cubic BN, O on the N site paired with a N vacancy, charge +1, spin 1/2, about Cs symmetry, nucleus: B with 2 N at 1.56 Å and 1 B at 1.93 Å, with the most spin by hybrid DFT (HSE06) (remark: this charge is never the stable one) -> ¹¹B quadrupolar coupling constant CQ 1.56 MHz, η_EFG 0.40, atomic spin population (Voronoi partitioning) 0.341 electrons, spin-up minus spin-down s occupation in the atom's PAW sphere 0.014 electrons, atomic p spin population ρp (PAW sphere) 0.207 electrons